Compound	System	Theory	Remark	Co partial atomic charge (IAO) [e]	Summed intrinsic-atomic-orbital charge over the citrate ligand [e]	Mean net charge per inner-sphere water molecule in the intrinsic atomic orbital basis [e]	Most positive IAO partial charge among the hydrogen atoms [e]
[Co(C6H6O7)(H2O)3]+ (solvent: water)	octahedral, singlet, ligand bound by 1 alcohol OH and 2 carboxyl O, protonated at carboxyl O and coordinated alcohol O; ligand, in any protonation state: citrate	ωB97M-V/SMD//B3LYP-D4 with no outer waters	a species may have a lower form	1.48	-1.07	0.20	0.452